DFT results

At the DFT-LDA level, the (110) surface of zinc-blende CdSe (F-43m) (8.7 Å film) shows a surface formation energy of 0.5 J/m^2.
According to DFT (PBEsol), a (10-10) slab of molybdenum chromium carbide MoCrC2 (P-3m1, trigonal) (4.9 Å film) (remark: doubtful) has a surface formation energy of 2.6 J/m^2.